Crystal & Functional & Remark & Activation barrier from the separately adsorbed reactants [eV] \\
\hline
H2O* + O* → 2 OH* on the Si/Ti-terminated Ti5Si3(0001) surface & optB88-vdW//rev-vdW-DF2 & the same calculation in rev-vdW-DF2 missed its lab check; the program warned about an electronic state; an adsorbed atom has sunk below the surface; the barrier may be too low, as DFT didn't follow the whole path & 0.96 \\
reaction AlCl* + H* → Al* + HCl* on Al/Cu-terminated η2-CuAl(001) (axes b < c < a) & RPBE//rev-vdW-DF2 & - & 1.57 \\